Calculated properties

Crystal  Symmetry  Case  Functional  Remark  Result
PbCaHf2O6  I-42m, #121  -  r2SCAN+rVV10  -  directional harmonic mean hole mass ⟨1/m_h*⟩⁻¹ 1.299 m_e
InPO4  P3121, #152  -  DFT-PBEsol  doubtful  directional harmonic mean hole mass ⟨1/m_h*⟩⁻¹ 3.712 m_e
CaLa2ZrO6  P21/c, #14  -  DFT-PBEsol  doubtful  directional harmonic mean hole mass ⟨1/m_h*⟩⁻¹ 2.235 m_e
In5AlP4As2  Cm, #8  +1% isotropic strain within the (001) plane  DFT-PBEsol  -  directional harmonic mean hole mass ⟨1/m_h*⟩⁻¹ 0.098 m_e; strain energy 2.100 meV per atom; average in-plane stress (tensile positive) 1.325 GPa